Computed values

Formula, Case, Functional, Remark, Grafting energy per additional molecule between grafting densities of 4.28 and 5.00 nm⁻² (negative = favourable) [eV]
(111) face of bare platinum, "ordered monolayer of the alkyne C8H6 (R-C≡CH → RCC* + ½ H2, R = phenyl)", rev-vdW-DF2, "not checked against measurements; a small difference, which magnifies errors; at one density or more, includes a rearrangement of the surface", -1.9